ordered PbS0.6Te0.4 (R-3m, #166) | PET-MAD-S 1.6 (machine-learned potential) | enthalpy of formation -0.61 eV/atom
Bi4Sb2Te9 (C2/m) | PBE+D3(BJ) | enthalpy of formation -0.19 eV/atom
MnP-type PdSi (Pnma) | PBEsol | enthalpy of formation -0.62 eV/atom [experiment: formation enthalpy = -57.7 kJ/mol (298 K)]
Cd3Se2Te (P3m1, #156) | PBE | enthalpy of formation -0.55 eV/atom
HgGeSb2 (R3m, #160) | PBEsol | enthalpy of formation 0.17 eV/atom
In4GaAlP6 (Cm) | PET-OMAD-S (machine-learned potential) | enthalpy of formation -0.28 eV/atom
Ga4Al3InSb8 (R3m) | PBE (remark: doubtful: it includes the strain energy of another functional's geometry) | enthalpy of formation -0.13 eV/atom
WAl5 (P6_322, #182) | r2SCAN | enthalpy of formation -0.19 eV/atom